Calculated properties

PdSn3 deposited on β-Ga2O3(001) was studied in r2SCAN, where its γ_int equals 1.08 J/m².
Within r2SCAN+rVV10 with HSE06 band edges, WS2 monolayer supported on Ta(111) (remark: this method failed a lab check: a barrier's change between two contacts, against spectra) is found to have an n-type Schottky barrier of 0.631 eV and a p-type Schottky barrier of 1.435 eV.
W(110) bonded to anti-CdI2-structured Ta2C(01−12) was studied in r2SCAN+rVV10, where its interfacial work of separation equals 4.34 J/m², its adhesion energy Wad (capped at twice the metal's surface energy) equals 4.34 J/m², its contact angle (CA) equals 84 ° and its interface distance d_int equals 2.07 Å.
Within r2SCAN+rVV10 with HSE06 band edges, P63/mmc Ti2AlN(0001) on P3121 BaZnO2(0001) (remark: this method failed a lab check: a barrier's change between two metals on one substrate) is found to have an n-type Schottky barrier of 0.51 eV and a p-type Schottky barrier of 3.47 eV.